Ta₂Te₃, neutral Te monovacancy (site 3 of 3) in a sheet, 30-atom cell
functional: r2SCAN+SOC
E_vac − E_F: 4.37 eV

(110)-oriented MgSc₂Hf surface (P4/mmm), 11.3 Å film
functional: WC
E_vac − E_F: 2.74 eV